Simulation summary

Crystal & Symmetry & Functional & Remark & Result \\
\hline
D03 Fe3Co & - & r²SCAN & - & highest phonon frequency ω_max 322 cm-1; ⟨ωph⟩ 233 cm-1; Debye temperature from the first moment of the phonon density of states 448 K; widest gap in the phonon density of states 0 cm-1; zero-point vibrational energy 43.4 meV per atom; cv at 298 K 0.395 kJ/(kg K) \\
Ca4MgSe5 & R-3m & r²SCAN+rVV10 & without LO-TO splitting & highest phonon wavenumber at q = 0 (without LO–TO splitting) 290 cm-1 \\